gaseous Sc(iPr)Cl2 (name: dichloro(isopropyl)scandium) was studied in binary-encounter-Bethe (BEB) theory on Hartree-Fock orbitals with an ωB97M-V threshold (remark: not checked against measurements), where its total ionisation cross section σ_ion for 70 eV electrons equals 17.5 Å², its total ionisation cross section σ_ion for 100 eV electrons equals 16.9 Å², its total ionisation cross section σ_ion for 200 eV electrons equals 13.3 Å², its total ionisation cross section σ_ion for 500 eV electrons equals 7.72 Å² and its total ionisation cross section σ_ion for 1000 eV electrons equals 4.66 Å².
Within binary-encounter-Bethe (BEB) theory on G0W0 levels//ωB97X-D3(BJ), gaseous SnBr2I (name: dibromoiodotin) (remark: not checked against measurements) is found to have a total ionisation cross section σ_ion for 70 eV electrons of 17.9 Å², a total ionisation cross section σ_ion for 100 eV electrons of 16.4 Å², a total ionisation cross section σ_ion for 200 eV electrons of 11.9 Å², a total ionisation cross section σ_ion for 500 eV electrons of 6.49 Å² and a total ionisation cross section σ_ion for 1000 eV electrons of 3.81 Å².
Within binary-encounter-Bethe (BEB) theory on G0W0 levels//ωB97X-D3(BJ), gaseous Ti(NMe2)2(OH)2 (name: bis(dimethylamido)dihydroxotitanium) (remark: not checked against measurements) is found to have a total ionisation cross section σ_ion for 70 eV electrons of 25.6 Å², a total ionisation cross section σ_ion for 100 eV electrons of 25.3 Å², a total ionisation cross section σ_ion for 200 eV electrons of 20.4 Å², a total ionisation cross section σ_ion for 500 eV electrons of 12.2 Å² and a total ionisation cross section σ_ion for 1000 eV electrons of 7.44 Å².
Within binary-encounter-Bethe (BEB) theory on G0W0 levels//ωB97X-D3(BJ), gaseous BMe3(NCMe) (name: (acetonitrile)trimethylboron) (remark: not checked against measurements) is found to have a total ionisation cross section σ_ion for 70 eV electrons of 19.4 Å², a total ionisation cross section σ_ion for 100 eV electrons of 18.7 Å², a total ionisation cross section σ_ion for 200 eV electrons of 14.6 Å², a total ionisation cross section σ_ion for 500 eV electrons of 8.48 Å² and a total ionisation cross section σ_ion for 1000 eV electrons of 5.11 Å².
Within binary-encounter-Bethe (BEB) theory on Hartree-Fock orbitals with an ωB97M-V threshold, gaseous S(NMe2)2 (name: bis(dimethylamido)sulfur) (remark: not checked against measurements) is found to have a total ionisation cross section σ_ion for 70 eV electrons of 18.7 Å², a total ionisation cross section σ_ion for 100 eV electrons of 18.3 Å², a total ionisation cross section σ_ion for 200 eV electrons of 14.5 Å², a total ionisation cross section σ_ion for 500 eV electrons of 8.48 Å² and a total ionisation cross section σ_ion for 1000 eV electrons of 5.13 Å².
gaseous PMe2(tBu) (name: (tert-butyl)dimethylphosphine) was studied in binary-encounter-Bethe (BEB) theory on Hartree-Fock orbitals with an ωB97M-V threshold (remark: not checked against measurements), where its total ionisation cross section σ_ion for 70 eV electrons equals 20.1 Å², its total ionisation cross section σ_ion for 100 eV electrons equals 19.4 Å², its total ionisation cross section σ_ion for 200 eV electrons equals 15.1 Å², its total ionisation cross section σ_ion for 500 eV electrons equals 8.74 Å² and its total ionisation cross section σ_ion for 1000 eV electrons equals 5.27 Å².
gaseous ScCp2Br (name: bromobis(cyclopentadienyl)scandium) was studied in binary-encounter-Bethe (BEB) theory on Hartree-Fock orbitals with an ωB97M-V threshold (remark: not checked against measurements), where its total ionisation cross section σ_ion for 70 eV electrons equals 28.4 Å², its total ionisation cross section σ_ion for 100 eV electrons equals 27.4 Å², its total ionisation cross section σ_ion for 200 eV electrons equals 21.5 Å², its total ionisation cross section σ_ion for 500 eV electrons equals 12.5 Å² and its total ionisation cross section σ_ion for 1000 eV electrons equals 7.56 Å².
gaseous GaH(OEt) (name: ethoxohydridogallium) was studied in binary-encounter-Bethe (BEB) theory on G0W0 levels//ωB97X-D3(BJ) (remark: not checked against measurements), where its total ionisation cross section σ_ion for 70 eV electrons equals 11.4 Å², its total ionisation cross section σ_ion for 100 eV electrons equals 11.2 Å², its total ionisation cross section σ_ion for 200 eV electrons equals 9.19 Å², its total ionisation cross section σ_ion for 500 eV electrons equals 5.68 Å² and its total ionisation cross section σ_ion for 1000 eV electrons equals 3.56 Å².